DFT results

With r2SCAN meta-GGA, we obtain for ordered CdS0.5Te0.25Se0.25 (space group I-4m2, no. 119) (remark: doubtful: the cell and its end members may not have kept one structure) an energy of mixing from Cd2SSe and Cd2STe in the I41/amd structure of 14.93 meV/atom.